Simulation summary

Q: What does SevenNet-0 (machine-learned potential) give for NaBGeO4 in I-4?
A: The cell volume per atom is 11.8 A^3/atom.

Task: estimate the DFT-HSE06 result for the point defect Y$_\text{Ca}$[0] in Sc$_2$YCaSe$_4$ in P2/m (32-atom simulation cell).
Answer: near-Fermi-level density of states (DOS, window half-width ≈ 0.4 eV) 0.437 states/eV per atom

Task: estimate the SOGGA result for a (100) film of CoBaSi$_2$ (≈10-Å-thick layer with the outermost Ba substituted by Sr, indices in the ordered crystal's lattice basis).
Answer: near-Fermi-level density of states (DOS, window half-width ≈ 0.2 eV) 0.796 states/eV per atom

Q: What does vdW-DF-cx give for the (100) surface of TiNiGeSi in Pmn21 (5.8 Å film)?
A: The near-Fermi-level density of states (DOS, window half-width ≈ 0.2 eV) is 0.806 states/eV per atom.

Q: What does DFT-PBEsol give for TaCaN$_2$ (10$\bar{1}$0) in R$\bar{3}$m (4.5 Å thin film)?
A: The WF is 3.08 eV.

Task: estimate the MS-PBEl result for the point defect Ag$_\text{i}$[0] in Ag$_4$LaMg$_5$ in P4/mmm (40-atom simulation cell).
Answer: near-Fermi-level density of states (DOS, window half-width ≈ 0.4 eV) 0.391 states/eV per atom

Task: estimate the HSE12s result for Ba2Ca3Ag2 in C2/m.
Answer: calculated band gap E$_g$ 0.00 eV

Task: estimate the DFT (LDA) result for the point defect Se$_\text{Na}$[0] (site 1 of 4) in MgNa$_4$Si$_2$Se$_6$ in C2 (26-atom simulation cell).
Answer: total magnetic moment per cell 1 μ_B and maximum local spin moment 0.563 μ_B

Task: estimate the DFT-r2SCAN result for the point defect V$_\text{Si}$[0] (next to 1 Ge and 3 Si) in ordered Sn$_{0.6}$Ge$_{0.1}$Si$_{0.3}$ in P1 (supercell size: 30 atoms, reference: pure elements) (remark: doubtful: a label or description may not fit the structure that was computed).
Answer: defect formation enthalpy ΔH$_f$ 1.64 eV

Q: What does DFT-PBEsol give for a (110) film of Bi$_4$CuAu$_5$ (thickness ~12 Å, Sb replacing the outermost Bi atoms)?
A: The mean nearest-neighbour distance is 2.676 angstrom, the out-of-plane distance between the outermost atoms is 10.46 angstrom and the distance from a substituted site to the nearest host atom in the film is 2.677 angstrom.

Task: estimate the DFT-r2SCAN result for the point defect F$_\text{O}$ (5-fold site) in FeRb$_3$O$_3$ in C2/m (site fraction 1/12).
Answer: substitutional energy -0.96 eV

Q: What does DFT-r2SCAN give for the (11-20) surface of CrTiHfN3 in P3m1 (9.2 Å film) (remark: not the ground state)?
A: The net magnetization is 0.39 Bohr magnetons per atom.

Task: estimate the HSEsol result for Al$_2$GaAs$_3$ (110) in Cmc2$_1$ (12.0 Å thin film) (remark: doubtful: it includes the strain energy of another functional's geometry).
Answer: surface energy 0.73 J m⁻²

Q: What does BEEF-vdW give for AgNi$_2$Co$_3$ (11$\bar{2}$0) in P$\bar{6}$m2 (7.6 Å thin film)?
A: The net magnetization is 1.06 Bohr magnetons per atom.

Q: What does DFT-PBEsol give for CoAsO$_4$ (110) in Imma (8.0 Å thin film)?
A: The surface energy is 1.02 J m⁻².

Q: What does DFT-r2SCAN give for AlNi$_2$Mo (110) in P4/mmm (7.6 Å thin film)?
A: The mean nearest-neighbour distance is 2.410 angstrom, the extent of the slab's atomic coordinates along the surface normal is 6.160 angstrom and the shortest interatomic distance d$_{min}$ is 2.315 angstrom.

Q: What does N12 give for the point defect Cu$_\text{i}$[0] in Pt$_2$S$_2$SeTe in Cm (supercell size: 36 atoms, reference: pure elements) (remark: doubtful: it includes the strain energy of another functional's geometry)?
A: The defect formation enthalpy ΔH$_f$ is 1.06 eV.

Task: estimate the rev-vdW-DF2 result for NiCo$_3$Rh$_2$ (11$\bar{2}$0) in P3m1 (7.7 Å thin film).
Answer: net magnetization 1.08 Bohr magnetons per atom

Q: What does r2SCAN+rVV10 give for the (10-10) surface of TiTaAl in P63/mmc (3.9 Å film)?
A: The near-Fermi-level density of states (DOS, window half-width ≈ 0.2 eV) is 1.036 states/eV per atom.

Task: estimate the DFT-r2SCAN result for the point defect V$_\text{Ni}$[0] (site 2 of 2) in NiLiF$_3$ in R$\bar{3}$ (40-atom simulation cell).
Answer: total magnetic moment per cell 0.005 μ_B and maximum local spin moment 1.781 μ_B

Q: What does DFT-PBEsol give for the point defect Hg$_\text{In}$ (next to 4 Hf, 4 In and 4 Mg) in In$_3$Hf$_2$Mg in P4/mmm (with 3.7% mercury)?
A: The near-Fermi-level density of states (DOS, window half-width ≈ 0.4 eV) is 0.543 states/eV per atom.

Q: What does DFT-HSE06 give for Ga$_4$Rh in P$\bar{4}$2$_1$c?
A: The calculated band gap E$_g$ is 0.00 eV.

Task: estimate the DFT-r2SCAN result for V$_9$S$_8$ in P1.
Answer: lattice parameter a 6.421 angstrom, unit-cell parameter b 6.457 angstrom and cell parameter along the c axis 6.505 angstrom

Q: What does TM give for the point defect H$_\text{i}$[0] in Zn$_4$Ni$_3$Pt in Pmmm (32-atom simulation cell)?
A: The near-Fermi-level density of states (DOS, window half-width ≈ 0.4 eV) is 0.325 states/eV per atom.